Calculated properties

We ran DFT-PBEsol on AlPtMo$_6$ in #200 (remark: without LO-TO splitting) and found that its highest phonon wavenumber at q = 0 (without LO–TO splitting) is 338 cm-1.